Computed values

At the r2SCAN level, orthorhombic Ho₂LaSi₄ (Immm) shows a mean energy for a set of vacant lattice sites of 1.38 eV.
At the r2SCAN level, monoclinic NbMg₂N₃ (P2₁/c) shows a bulk modulus of 169 GPa.
At the RPBE level, the (100) surface of PdGeSb (P21/c) shows an energy of adsorption of CO (GGA-RPBE) of -0.41 eV, an energy of adsorption of COOH (GGA-RPBE) of 0.06 eV and a CO adsorption energy minus COOH adsorption energy using the RPBE functional of -0.47 eV.
According to HSE06, ZnCN2 (R-3m) has a computed minimum direct band gap of 4.80 eV.
According to r2SCAN+rVV10, tetragonal Sn₂CoDy (P4/nmm) has a formation energy per atom of -0.4 eV/atom.
At the r2SCAN+rVV10 level, orthorhombic Sr₂CN₂F₂ (Cmce) shows an average volume per atom of 15 Å³/atom.
At the derived from HSE06, and from the study of self-trapping (r2SCAN+rVV10, with the carrier's self-interaction removed), with any spin-orbit correction level, orthorhombic Ba₃TlI₇ (Cmcm) shows a computed energy gap, corrected for any spin-orbit coupling, minus the depth of the self-trapped hole (STH) state measured from the VBM of 2.58 eV.
At the the study of a defect (r2SCAN, against HSE06's band edges) level, Ga incorporated on the Si sublattice in orthorhombic SnZn₂SiN₄ (Pmn2₁) shows a ΔE_f of the defect at midgap under optimal growth conditions for its formation of 1.03 eV.
At the r2SCAN level, tetragonal GaBe₂CuS₄ (I4̄2m) shows an energy separation to the next conduction band at the CBM of 0.15 eV, a minimum energy spacing between the highest and second-highest valence bands near the band edge of 0.00 eV, a smallest principal effective mass of holes of 0.93 m0, a m_h* along the heaviest direction of 1.11 m0, a splitting between the spin-up and spin-down valence band maxima of 0.00 eV and a VB1–VB2 splitting at the VBM of 0.00 eV.
At the HSE06 level, orthorhombic strontium hafnate (Pnma) shows a minimum vertical separation between the two lowest conduction bands near the CBM (HSE06, up to 5 eV) of 0.03 eV.
At the r2SCANh level, Ca12Bi7ScGe12O48 (R-3) shows a formation energy per atom of -2.3 eV/atom.
At the DD-RSH-CAM with spin-orbit coupling level, rhombohedral W₃HfRb₂O₁₂ (R3̄m) shows a computed DD-RSH-CAM E_g(min. direct) − E_g(fundamental) of 0.10 eV.